LaLuS$_{3}$ [Pnma, no. 62] by DFT (PBEsol) → mean atomic volume 23 Å³ per atom